Calculated properties

monoclinic ZrO2 [P21/c], Li on Zr's site, charge -3, atom: Zr with 7 O at 1.95 to 2.34 Å, 3.7 Å from the defect; HSE06 ΔSCF on r2SCAN geometries (remark: such values missed their lab check, which had only other elements); EB(Zr 3d) − EB(Zr 3d, perfect crystal): -0.77 eV